Computed values

PBEsol gives Y<sub>4</sub>AsC<sub>2</sub>Se in P2/m an elastic Debye temperature of 389.5 K.
r2SCAN gives the Ru-Pd-Ga compound Ru<sub>4</sub>PdGa<sub>5</sub> in P4/mmm a density of 10.45 g/cm³, a mean distance to the nearest neighbour of 2.583 Å, a lattice constant a of 3.021 Å, a lattice constant c of 14.97 Å and a mean distance from the Pd site to its 14 nearest neighbours of 2.823 Å.